Formula & Symmetry & Functional & Result \\
\hline
NbTaSe$_{3}$ & Ama2, no. 40 & r²SCAN+rVV10 & E$_{f}$ -0.9 eV/atom \\
Ru$_{2}$LaSbN & Cmcm, no. 63 & r2SCAN & imaginary part of the dielectric constant due to interband transitions at 3 eV 15; imaginary part of the dielectric constant due to interband transitions at 5 eV 8.5 \\
SrFe2Rh3 & P6/mmm & r2SCAN & ε′(633 nm) -4.2; dielectric loss factor ε″ at 633 nm wavelength 29 \\
Pb2V5O12 & P2/c & r²SCAN+U & dE_g/dP -26.8 meV/GPa; theoretical dE_g/d ln V 1.12 eV; theoretical volume deformation potential of the minimum direct band gap 1.19 eV; log-log slope of magnetic moment versus volume 0.10; bulk modulus of elasticity 41.8 GPa \\
lithium uranyl phosphate & P$\bar{1}$, no. 2 & r2SCAN & average volume per atom 15 Å³/atom \\
Ga$_{2}$InAuLa & Imm2, no. 44 & r2SCAN & imaginary part of the dielectric constant due to interband transitions at 3 eV 17; imaginary part of the dielectric constant due to interband transitions at 5 eV 6.6 \\
LaAgBr4 & C2/m & r²SCAN+SOC & hole-band spin splitting 0.00 meV; valence-band spin-splitting strength α$_{v}$ 0.00 eV Å; spin-orbit-induced spin splitting in the conduction band 0.00 meV; linear spin-splitting coefficient of the conduction band 0.00 eV Å \\
MnGeSe$_{3}$ & P2$_{1}$/m, no. 11 & r²SCAN+rVV10 & volume magnetization μ$_{0M}$ 0.36 T; spin polarization at E$_{F}$ 56 % \\